Q: What does HISS give for N_O point defect close to the interface of amorphous Al$_2$O$_3$ on amorphous InGaZnO$_4$ (d = 2.6 Å from interface 2 into a-Al$_2$O$_3$, local coordination 2 × Al) (remark: one site in one model; includes a wider rearrangement of the stack; not converged with the cell's size; an unsure charge correction; its depth differs with its charge; the same calculation in HSE06 missed its lab check)?
A: The effective correlation energy U (charge +4) is 1.97 eV and the effective correlation energy U (charge +3) is -2.38 eV.

Task: estimate the TASK result for a Ga vacancy near the interface of pseudomorphic Al0.5Ga0.5N on GaN(0001) (3.6 Å into the GaN from interface 1, the Ga face, (0001), of GaN against Al0.5Ga0.5N, at a site bonded to 4 N) (remark: one site in one model; the defect moves or rebonds away from this site; includes a wider rearrangement of the stack; the same calculation in HSE06 missed its lab check).
Answer: effective correlation energy U (charge +3) 0.85 eV

Q: What does r²SCAN give for an Al vacancy close to the Si$_3$N$_4$/Al$_{0.25}$Ga$_{0.75}$N interface for the two polar orientations of Al$_{0.25}$Ga$_{0.75}$N (d = 3.2 Å from interface 1 on the Al$_{0.25}$Ga$_{0.75}$N side, metal-polar Al$_{0.25}$Ga$_{0.75}$N (0001) contacting Si$_3$N$_4$, 4×N coordination) (remark: one site in one model; the defect moves or rebonds away from this site; the same calculation in HSE06 missed its lab check)?
A: The effective correlation energy U (charge -1) is 0.39 eV.

Q: What does r²SCAN give for a Si dangling bond (backed by two C and one O) near the interface of SiO2 on 3C-SiC(001) (0.8 Å into the 3C-SiC from interface 2) (remark: one site in one model; the same calculation in HSE06 failed its lab check)?
A: The effective correlation energy U (charge 0) is 1.14 eV.

Q: What does HSE give for interstitial Si near the interface of Si4O5N2 on Si(001) (depth 0.3 Å in amorphous Si$_4$O$_5$N$_2$ measured from interface 1, bonds to 1 N and 3 Si in the +2 charge state and to 1 O and 2 Si in the -2 state) (remark: one site in one model; includes a wider rearrangement of the stack; the defect moves or rebonds away from this site; not converged with the cell's size; this method missed its lab check)?
A: The effective correlation energy U (charge +1) is -1.43 eV.

Q: What does r²SCAN give for oxygen vacancy (V_O) in the vicinity of the Al$_2$O$_3$/In$_{0.5}$Ga$_{0.5}$As(110) interface (4.2 Å into the amorphous Al2O3 from interface 2, the lower (110) face of In0.5Ga0.5As against Al2O3, at a site bonded to 3 Al) (remark: one site in one model; includes a wider rearrangement of the stack; a lower structure may be missing; the same calculation in HSE06 missed its lab check)?
A: The effective correlation energy U (charge +1) is -0.36 eV.

Task: estimate the HISS result for substitutional N on the O site near the interface of SiO$_2$ on the polar faces of Al$_{0.25}$Ga$_{0.75}$N (1.3 Å into a-SiO$_2$ from interface 1, where SiO$_2$ meets the metal-polar (0001) face of Al$_{0.25}$Ga$_{0.75}$N, neighbours: 1 Ga, 2 Si) (remark: one site in one model; the same calculation in HSE06 missed its lab check).
Answer: effective correlation energy U (charge 0) 1.64 eV

Q: What does TASK give for an O monovacancy near the interface of Al$_2$O$_3$-capped, Ga-terminated GaAs(001) (4.7 Å into the amorphous Al2O3 from interface 2, the lower cation-terminated (001) face of GaAs against Al2O3, at a site bonded to 4 Al) (remark: one site in one model; includes a wider rearrangement of the stack; not converged with the cell's size; a lower structure may be missing; the same calculation in HSE06 missed its lab check)?
A: The effective correlation energy U (charge +1) is -1.01 eV.

Task: estimate the HISS result for a missing O atom near the interface of noncrystalline SiO$_2$ with the β-Ga$_2$O$_3$(010) surface (2.4 Å from interface 1 on the β-Ga$_2$O$_3$ side, 4-fold Ga-coordinated site) (remark: one site in one model; the same calculation in HSE06 missed its lab check).
Answer: effective correlation energy U (charge +1) -0.78 eV

Task: estimate the TASK result for HfO$_2$/Ge(001) interface with a nearby oxygen vacancy (0.2 Å into the amorphous HfO2 from interface 2, the lower (001) face of Ge against HfO2, at a site bonded to 2 Ge + 1 Hf) (remark: one site in one model; includes a wider rearrangement of the stack; the carrier is trapped on other atoms nearby; a lower structure may be missing; the same calculation in HSE06 missed its lab check).
Answer: effective correlation energy U (charge +1) -1.41 eV

Task: estimate the TASK result for interstitial H near the Al$_2$O$_3$/Si(001) interface (0.8 Å into amorphous Al$_2$O$_3$ from interface 2 (lower Si(001)/Al$_2$O$_3$ interface), bonded to 1 O at charge +1 and to 1 Si at charge -1) (remark: one site in one model; the defect moves or rebonds away from this site; its depth differs with its charge; the same calculation in HSE06 missed its lab check).
Answer: effective correlation energy U (charge 0) -2.20 eV

Q: What does HISS give for an O vacancy near the interface of HfO2/SiO2 on Si(001) (model 2) (a-SiO$_2$, 1.0 Å from interface 3, the 2nd SiO$_2$/HfO$_2$ interface, site with 2 Si neighbours) (remark: one site in one model; not converged with the cell's size; the same calculation in HSE06 missed its lab check)?
A: The effective correlation energy U (charge +1) is -0.85 eV.

Task: estimate the r²SCAN result for a Ga-site vacancy close to the interface of SiO$_2$ on the polar GaN faces (0.6 Å into GaN from interface 1, Ga-face GaN (0001) / SiO$_2$, mixed 3 N, 1 O coordination) (remark: one site in one model; a nearby site is lower; a lower state of another sort isn't counted; includes a wider rearrangement of the stack; the same calculation in HSE06 missed its lab check).
Answer: effective correlation energy U (charge -2) 0.86 eV

Q: What does HSE give for interstitial C near the interface of Al2O3 on 4H-SiC(0001) (4.4 Å into the amorphous Al2O3 from interface 2, the C face, (000-1), of 4H-SiC against Al2O3, bonded to 1 Al + 2 O at charge +2, bonded to 3 Al + 1 O at charge -2) (remark: one site in one model; includes a wider rearrangement of the stack; not converged with the cell's size; this method missed its lab check)?
A: The effective correlation energy U (charge +1) is -1.11 eV and the effective correlation energy U (charge 0) is 0.90 eV.

Task: estimate the HSE result for interstitial Cl near the interface of amorphous HfO2 on amorphous InGaZn4O7 (3.2 Å into the amorphous InGaZn4O7 from interface 2, bonded to 3 Hf + 1 In + 1 Zn at charge +3, bonded to 2 Zn at charge -1) (remark: one site in one model; includes a wider rearrangement of the stack; involves a charge at which the stack's own anions bond to each other; not converged with the cell's size; its depth differs with its charge; this method missed its lab check).
Answer: effective correlation energy U (charge +2) 0.33 eV and effective correlation energy U (charge +1) 0.70 eV

Task: estimate the HISS result for interstitial oxygen near the interface of SiO$_2$ with Si$_{0.75}$Ge$_{0.25}$(001) pseudomorphically strained to Si (1.9 Å past interface 1 into the amorphous SiO$_2$, for q = +1 bound to 1 Ge + 2 Si, for q = -2 bound to 2 Si) (remark: one site in one model; not converged with the cell's size; the same calculation in HSE06 missed its lab check).
Answer: effective correlation energy U (charge -1) -0.90 eV

Q: What does HISS give for O interstitial in low-density amorphous InGaZnO$_4$ (5.24 g/cm³) (at a site where it rests at charge 0 as a peroxide ion, with O bonded to Ga at 1.93 Å, Zn at 2.25 Å, In at 2.48 Å, and O bonded to Zn at 2.11 Å, In at 2.15 Å, Zn at 2.38 Å) (remark: a learned potential made the glass; not checked against measurements, and a related check on crystals missed; a single hole may be bound too weakly; one site in one model; includes a lasting rearrangement of the glass; a lower form of another sort isn't counted)?
A: The effective correlation energy U is -1.13 eV.

Task: estimate the HSE result for Zn_Hf point defect close to the interface of amorphous HfO$_2$ on amorphous InGa$_3$Zn$_2$O$_8$ (d = 1.7 Å from interface 1 into a-HfO$_2$, local coordination 6 × O) (remark: one site in one model; involves a charge at which the stack's own anions bond to each other; not converged with the cell's size; this method missed its lab check).
Answer: effective correlation energy U (charge -1) -1.00 eV

Q: What does HISS give for V_As near the interface of coherently strained In$_{0.5}$Ga$_{0.5}$P on GaAs(001) (interface 1, 2.1 Å into GaAs, 4×Ga coordination) (remark: one site in one model; the same calculation in HSE06 missed its lab check)?
A: The effective correlation energy U (charge +2) is -0.18 eV, the effective correlation energy U (charge +1) is 0.94 eV and the effective correlation energy U (charge 0) is 0.02 eV.

Task: estimate the r²SCAN result for H_i near the HfO$_2$/InAs(001) interface with In termination (7.1 Å into the InAs from interface 2, the lower cation-terminated (001) face of InAs against HfO2, bonded to 1 As at charge +1, bonded to 1 In at charge -1) (remark: one site in one model; its depth differs with its charge; the same calculation in HSE06 missed its lab check).
Answer: effective correlation energy U (charge 0) -0.89 eV

Task: estimate the HISS result for N_O point defect close to the interface of amorphous SiO$_2$ on amorphous InGaZnO$_4$ (z = 1.3 Å into a-InGaZnO$_4$ (z = 0 at interface 1), bonding neighbors: 1 Ga, 2 In) (remark: one site in one model; not converged with the cell's size; the same calculation in HSE06 missed its lab check).
Answer: effective correlation energy U (charge 0) 1.37 eV